Calculated properties

## MgPt2Al in P4/mmm, (110) surface, 4.1 Å film
PBEsol results
surface formation energy: 1.7 J m⁻²

## Ba<sub>2</sub>ZrRhO<sub>6</sub> in Fm-3m
PBEsol results
D(E) averaged from about 0.4 eV below to about 0.4 eV above E<sub>F</sub>: 0.450 states/eV per atom
spin polarization near E<sub>F</sub>: -24.66 %
highest spin magnetic moment among all atomic sites: 0.413 μ_B

## HfRh<sub>2</sub>Zn in P4/mmm, neutral v<sub>Hf</sub> defect, 32-atom cell
r²SCAN results
average outward breathing displacement of the defect's nearest neighbours: -0.033 angstrom
maximum displacement of a host atom from its unrelaxed position: 0.072 angstrom

## ZnSe in P42/mnm, P substituting for Se, 1 in 16
HSE06 results
remark: doubtful: it includes the strain energy of another functional's geometry
substitution energy E<sub>sub</sub>: 2.7 eV

## TaNi14Ga in P4/mmm, neutral Ni vacancy (site 1 of 5), 32-atom cell
r2SCAN+rVV10 results
D(E) averaged from about 0.4 eV below to about 0.4 eV above E<sub>F</sub>: 0.891 states/eV per atom
spin polarization near E<sub>F</sub>: -63.95 %
net spin magnetic moment per cell: 12.49 μ_B
highest spin magnetic moment among all atomic sites: 0.986 μ_B

## (010) Pb<sub>3</sub>SnSe<sub>2</sub>Te<sub>2</sub> surface in Cm, 11.0 Å film
TM results
conduction band minimum below the vacuum level: 3.9 eV

## (101) TaPt surface in P4/mmm, 13.8 Å film
MGGAC results
D(E) averaged from about 0.2 eV below to about 0.2 eV above E<sub>F</sub>: 0.653 states/eV per atom

## Ca<sub>4</sub>MgAg<sub>3</sub> in P4/mmm, neutral Mg<sub>Ca</sub> defect, 32-atom cell, from the pure elements
PET-MAD-S 1.6 (machine-learned potential) results
formation enthalpy: 0.4 eV